Simulation summary

Crystal & Symmetry & System & Functional & Remark & Result \\
\hline
GaN(0001), with OH on three in four of the top Ga atoms and H2O on the rest, after adsorbing 1.0 HCl per nm² & - & 1.05 nm² cell & r2SCAN+rVV10 & the polar slab has an unscreened field; the starting surface has a lower form & mean net atomic charge (Bader) of added H with 1 O neighbours 0.63 e; average H–O distance for added H with 1 bonded O neighbours 0.986 angstrom \\
a-InGaZnO (In:Ga:Zn = 2:1:1) & - & In atom (neighbours O at 2.10, 2.14, 2.19 and 2.25 Å; H at 1.83 Å; nearest metal Ga at 3.17 Å; 1.83 Å from the defect) at an O vacancy holding one H (charge +1; as H on metal; the missing O was bonded to 2 In and 1 Ga; nearest metals In at 2.1 Å, In at 2.1 Å, Ga at 2.8 Å, Zn at 3.7 Å and Ga at 3.9 Å) & LAK ΔSCF on r2SCAN geometries & not checked against measurements; a learned potential made the glass; includes a lasting rearrangement of the glass; without the cell's charged background, about 0.2 eV higher per unit of positive charge & ΔBE(In 3d) relative to the In mean in the defect-free film 0.33 eV \\
polar orthorhombic (Pca21) ZrO2 with Ca on 3.12% of the cation sites and compensating vacancies on 1.56% of the O sites & - & stress-free, one quasi-random Zr31CaO63 cell & DFT (PBEsol) & not checked against measurements & average high-frequency dielectric constant ε$_{∞}$ 5.44 \\
substitutional Sb impurity at a lattice site 4.4 Å beneath the (110) surface of Mo & - & - & BEEF-vdW on rescaled rev-vdW-DF2 geometries & the same calculation in rev-vdW-DF2 missed its lab check on pure metals & ΔE$_{sub}$ (Sb from SbH$_{3}$(g) − 3/2 H$_{2}$(g), Mo to Mo(s)) -0.58 eV \\
amorphous SiO2 with 4.1 OH per nm² & - & etch step (*O)SiF3 + HF(g) + HF(g) → *OH + HF(g) + SiF4(g) (HF breaking the last Si-O back bond, with a second HF as the proton's relay; once the site has reacted with 2 HF), at a site where one Si atom starts bonded to F at 1.56, F at 1.57, F at 1.57, O at 1.60 Å, 1.45 nm² cell & HSE06-D3(BJ)//r2SCAN+rVV10 & r2SCAN+rVV10 missed its lab check on barriers; a higher saddle may lie on the way; one patch of a glass that a learned potential made; one site of one small amorphous model; the surface is metastable, as it has a lower form & energy barrier from the adsorbed state 0.99 eV; TS energy relative to separated reactants 0.08 eV; barrier for the reverse step, starting from the adsorbed products 0.84 eV \\
amorphous In-Ga-Zn oxide (In:Ga:Zn = 1:3:6) & - & O atom (bonded to 1 Ga and 2 Zn; 2.54 Å from the defect) at interstitial H (charge -1; as H on metal; nearest metals Zn at 1.7 Å, In at 1.9 Å, Zn at 2.8 Å, Zn at 2.9 Å and Zn at 3.2 Å) & LAK on r2SCAN geometries & such values missed their lab check; a learned potential made the glass; usually not the lowest form at this charge & C_Q(¹⁷O) 4.42 MHz \\
molybdenite (MoS$_{2}$) & P6$_{3}$/mmc, No. 194 & Mn substitutional on Mo (Mn$_{\mathrm{Mo}}$) & r2SCAN+rVV10 with HSE06 band edges & less sure for a partly filled d or f shell; a charge may not be stable; this method missed its lab check & (-/2-) CTL above the VBM 1.40 eV; (-/2-) CTL below the CBM 0.08 eV \\
single gas-phase pair of neutral Ar and V atoms & - & energy: CM frame, scattering: classical, potential: repulsive part, state: lowest found & scalar-relativistic MP2 & not checked against measurements & transport cross section at 100 eV 3.34 Å²; transport cross section at 300 eV 1.91 Å²; transport cross section at 1000 eV 0.942 Å²; transport cross section at 3000 eV 0.429 Å² \\
single gas-phase pair of neutral Fe and Bi atoms & - & lowest-lying state found, measured from the free-atom dissociation limit & scalar-relativistic r2SCAN & not checked against measurements & pair interaction energy at an interatomic distance of 0.35 Å 7730.4 eV; pair interaction energy at an interatomic distance of 0.4 Å 5290.5 eV; pair interaction energy at an interatomic distance of 0.45 Å 3749.1 eV; pair interaction energy at an interatomic distance of 0.5 Å 2716.0 eV; pair interaction energy at an interatomic distance of 0.6 Å 1459.1 eV; pair interaction energy at an interatomic distance of 0.7 Å 819.5 eV \\
InGaZnO$_{4}$ (amorphous, quench rate = 3 K/ps) & - & O atom (bonded to 2 In, 1 Ga and 1 Zn at 1.85 to 2.19 Å), sample 8, generated by quenching, no defect introduced & r2SCAN with semicore states & such values missed their lab check; a learned potential made the glass & C_Q(¹⁷O) 2.24 MHz \\
amorphous Al$_{2}$O$_{3}$ substrate (OH coverage 7.2 nm⁻²) on which Mo(C$_{6}$H$_{6}$)$_{2}$ has reacted to give surface-bound Mo(C$_{6}$H$_{6}$) and free C$_{6}$H$_{6}$ & - & reaction Mo(C6H6)* + H2 → MoH(C6H6·H)*, cell footprint 1.11 nm² & HSE06-D3(BJ)//r2SCAN+rVV10 & not checked against measurements; one patch of a glass that a learned potential made; the precursor's own reaction is doubtful; the slab has a lower form & reaction energy to the adsorbed products, relative to the separated reactants 0.06 eV \\
aqueous-phase scission of the germanium–oxygen bond in GeF$_{3}$-OGe(OH)$_{3}$ (a molecular model for GeO$_{2}$) by HF & - & 3 extra explicit H2O, [etchant] = 1 M, associative pathway & ωB97M-V/C-PCM//B3LYP-D4 & this method missed its lab check; in ωB97M-V/SMD it lies below a neighboring minimum, so is no barrier from that side & relative Gibbs energy of the third transition state (hydrogen transfer, 25 °C, separated reactants = 0) -48.2 kJ/mol; relative Gibbs energy of TS4 (hydrogen transfer, 25 °C, separated reactants taken as zero) -37.3 kJ/mol \\